Calculated properties

β-Ga2O3 (C2/m) with Ge on 2.5% of the Ga sites (9.5×10²⁰ cm⁻³), periodic array of neutral dopants, site beside 4 O, at the undoped r2SCAN lattice, site symmetry m; r2SCAN meta-GGA (remark: not checked against measurements; another form is close in energy, and other methods may prefer it); lattice strain along a if the cell were freed: 0.272 %; lattice strain along b if the cell were freed: 0.109 %; lattice strain normal to a and b if the cell were freed: 0.148 %; linear lattice strain per dopant density: 1.86 Å³; computed change in the band gap from the dopants' lattice strain alone: -0.043 eV
C2/m β-Ga₂O₃ with 1.67% Sn substitution on the Ga sublattice (6.3×10²⁰ dopants/cm³), periodic array of neutral dopants, site beside 6 O, at the undoped r2SCAN lattice, site symmetry m; r2SCAN meta-GGA (remark: not checked against measurements); lattice strain along a if the cell were freed: 0.317 %; lattice strain along b if the cell were freed: 0.266 %; lattice strain normal to a and b if the cell were freed: 0.241 %; linear lattice strain per dopant density: 4.33 Å³; computed change in the band gap from the dopants' lattice strain alone: -0.066 eV